DFT results

Ga8TeSe7 in P3m1, -0.75% uniaxial strain along [11-20]; B3LYP+SOC; calculated energy gap 1.40 eV
SrMg2TeO6 in R-3; hybrid DFT (HSE06); calculated energy gap 4.90 eV